Simulation summary

| compound | case | functional | remark | result |
|---|---|---|---|---|
| Σ33(554)[1-10] symmetric tilt GB in bcc Ta | - | DFT-PBEsol | not checked against measurements | work of separation of the interface 4.42 J/m2 |
| Σ11(332)[1-10] STGB in bcc W | - | DFT-r2SCAN | not checked against measurements | work of separation of the interface 5.22 J/m2 |
| Σ33 (441)[1-10] symmetric tilt grain boundary in rock-salt MgO | - | DFT-r2SCAN | not checked against measurements | work of separation of the interface 2.03 J/m2 |
| the coincidence interface of Si-terminated CoSi2(111) with N-terminated wurtzite AlN(000-1) | matched at 9:13 surface cells, rotated by 13.9°, AlN strained by 0.7% and 0.7% | DFT-r2SCAN | this method missed its lab check; an idealized interface | ideal work of separation, with no transfer of interfacial atoms between the faces 3.28 J/m2 |
| the Σ25 (430)[001] symmetric tilt grain boundary in rock-salt TiN | - | DFT-PBEsol | not checked against measurements | work of separation of the interface 2.50 J/m2 |
| Σ3 (112) twin boundary in B20 CoSi | - | RPBE | not checked against measurements | work of separation of the interface 3.18 J/m2 |
| bcc niobium Σ17(334)[1-10] symmetrical tilt grain boundary | - | DFT-PBEsol | not checked against measurements | work of separation of the interface 4.12 J/m2 |
| the (11-21)[1-100] symmetric tilt grain boundary in hcp Ru | - | RPBE | not checked against measurements | work of separation of the interface 5.20 J/m2 |
| Σ43 (761)[-111] symmetric tilt grain boundary in fcc Ir | - | DFT-PBEsol | not checked against measurements; may depend on the cell's size | work of separation of the interface 4.97 J/m2 |
| (31-42) twin interface in Os (hcp) | - | RPBE | not checked against measurements | work of separation of the interface 4.82 J/m2 |
| N-decorated C54 TiSi2(001)/C54 TiSi2(001) interface (11.9 N atoms nm⁻²) | bottom layer first, close-packed atomic rows parallel, lattice parameters ordered a < b < c | RPBE | the same calculation in r2SCAN missed its lab check; an idealized interface; the parted faces rebuild | work of separation for the easiest cleavage plane 1.00 J/m2 |
| Σ29 (520)[001] symmetric tilt grain boundary in fluorite CoSi2 | - | RPBE | not checked against measurements; may include another fault beside the boundary; a lower structure may exist | work of separation of the interface 2.51 J/m2 |
| Σ41 (443)[1-10] symmetric tilt grain boundary in CsCl-type RuAl | - | DFT-r2SCAN | not checked against measurements | work of separation of the interface 4.23 J/m2 |
| Σ13 (510)[001] symmetric tilt grain boundary in θ-CuAl2 | - | RPBE | not checked against measurements; a lower structure may exist | work of separation of the interface 1.78 J/m2 |
| the Σ13 (320)[001] symmetric tilt grain boundary in CsCl-type RhAl | - | DFT-r2SCAN | not checked against measurements | work of separation of the interface 2.80 J/m2 |
| the Σ25 (534)[11-2] symmetric tilt grain boundary in bcc Mo | - | DFT-r2SCAN | not checked against measurements | work of separation of the interface 4.58 J/m2 |
| hcp Ru(0001) / 3.5 O atoms per nm² / fcc Rh(111) junction | bottom-up, ≤ 0.3% lattice strain, aligned close-packed directions | RPBE | the same calculation in r2SCAN missed its lab check; an idealized interface; the parted faces rebuild; a lower structure may exist | work of separation for the easiest cleavage plane 2.46 J/m2 |
| the Σ57 (227)[1-10] symmetric tilt grain boundary in fcc Al | - | DFT-PBEsol | not checked against measurements | work of separation of the interface 1.90 J/m2 |
| L12 Al3Sc(111)/L12 Al3Sc(111) interface with 8.1 × 10¹⁴ Cl atoms/cm² | listed from the bottom up, close-packed rows parallel, the two leads twinned | DFT-r2SCAN | this method missed its lab check; an idealized interface; the parted faces rebuild; a lower structure may exist | work of separation for the easiest cleavage plane 0.26 J/m2 |
| MoSi2 (C11b), (201)[010] symmetric tilt grain boundary | - | DFT-r2SCAN | not checked against measurements | work of separation of the interface 3.39 J/m2 |
| [1-210](20-23) STGB of hcp Re | - | RPBE | not checked against measurements | work of separation of the interface 5.06 J/m2 |
| Σ35 (513)[11-2] symmetric tilt grain boundary in fcc Au | - | DFT-PBEsol | not checked against measurements | work of separation of the interface 1.97 J/m2 |
| D022 Al3Ti(112) / 7.3 Cl atoms per nm² / D022 Al3Ti(112) junction | stacking from bottom to top, close-packed rows parallel, leads aligned | DFT-PBEsol | the same calculation in r2SCAN missed its lab check; an idealized interface | work of separation for the easiest cleavage plane 0.25 J/m2 |
| Σ43 (335)[1-10] symmetric tilt grain boundary in fcc Ag | - | RPBE | not checked against measurements; a lower structure may exist; may depend on the cell's size | work of separation of the interface 0.95 J/m2 |
| Mo-terminated A15 Mo3Al(001) / 8.2 Cl atoms per nm² / AlMo2-terminated A15 Mo3Al(001) junction | bottom layer named first, in-plane close-packed directions parallel | RPBE | the same calculation in r2SCAN missed its lab check; an idealized interface; a lower structure may exist | work of separation for the easiest cleavage plane 1.03 J/m2 |
| Σ21 (4-21)[11-2] symmetric tilt grain boundary in fluorite NiSi2 | - | DFT-PBEsol | not checked against measurements | work of separation of the interface 2.03 J/m2 |
| Σ9 (111)/(-1-15)[1-10] asymmetric tilt grain boundary in rock-salt ZrN | - | DFT-r2SCAN | not checked against measurements | work of separation of the interface 2.63 J/m2 |
| (310) twin in NiSi (MnP prototype) | - | DFT-r2SCAN | not checked against measurements | work of separation of the interface 3.39 J/m2 |
| (201) boundary between rutile SnO2 grains tilted symmetrically about [010] | - | DFT-PBEsol | not checked against measurements; may depend on the cell's size | work of separation of the interface 1.45 J/m2 |
| the Σ9 (111)/(-1-15)[1-10] asymmetric tilt grain boundary in rock-salt TiC | - | DFT-PBEsol | not checked against measurements | work of separation of the interface 4.16 J/m2 |
| Σ59(553)[1-10] symmetric tilt GB in fcc Rh | - | DFT-PBEsol | not checked against measurements | work of separation of the interface 3.97 J/m2 |
| Σ5 (430)/(100)[001] asymmetric tilt grain boundary in diamond-cubic C | - | DFT-PBEsol | not checked against measurements | work of separation of the interface 8.44 J/m2 |